At the r2SCAN+rVV10 level, the ligand transfer F* + SiCl4 → Cl* + SiFCl3, which hands Cl to a top Ga atom (originally bonded to 5 F) on amorphous-phase GaF<sub>3</sub> (A = 1.39 nm² per surface cell) (remark: one site of one small amorphous model) shows a r(Cl-Ga) at the TS, bond formed of 2.36 angstrom, a r(Si-F) at the TS, bond formed of 2.13 angstrom, a r(Si-Cl) at the TS, bond broken of 2.18 angstrom, a r(F-Ga) at the TS, bond broken of 1.82 angstrom and a lower bound on the magnitude of the transition-state imaginary frequency of 72 cm⁻¹.